First-principles data

Compound, Case, Functional, Remark, Result
BH₂OC(CH₃)(CHC(CH₃)(O))* on Pt(111), -, rev-vdW-DF2, -, shortest B–Pt bond length between adsorbate and surface 2.37 Å; shortest C–Pt bond length between adsorbate and surface 2.19 Å; shortest O–Pt bond length between adsorbate and surface 2.09 Å; max. B-H bond length (adsorbate) 1.21 Å; d(B–O) in the adsorbate 1.43 Å; max. O-C bond length (adsorbate) 1.34 Å
"InMe3 adsorbed on bare TiN(111), ending in Ti", "coverage 1.08 per nm², reacted: split into InCH3 (on Ti) and 2 × CH3 (on Ti), 2 In-C bonds opened", vdW-DF2, the program warned about an electronic state; may include a change of the slab's magnetic state, shortest bond from adsorbate In to surface Ti 2.94 Å
atomic Cl on Si-terminated PtSi(011) (axes b < a < c), -, RPBE//rev-vdW-DF2, the same calculation in rev-vdW-DF2 missed its lab check, binding energy to the surface (negative if bound) -3.49 eV; reaction energy of formation from gaseous HCl and gaseous H₂ -1.28 eV
amorphous In-Ga-Zn oxide (In:Ga:Zn = 1:3:6), "Ga atom (bonded to 4 O; 3.02 Å from the defect) at an O vacancy (charge +2; the missing O was bonded to 1 In and 3 Zn; nearest metals Zn at 2.2 Å, In at 2.4 Å, Zn at 2.8 Å, Ga at 3.0 Å and Zn at 3.0 Å)", r2SCAN, "such values missed their lab check; a learned potential made the glass; the sign means little, as η is near 1", nuclear quadrupole coupling constant C_Q of ⁷¹Ga -9.1 MHz; asymmetry ηQ of the quadrupole coupling tensor 0.92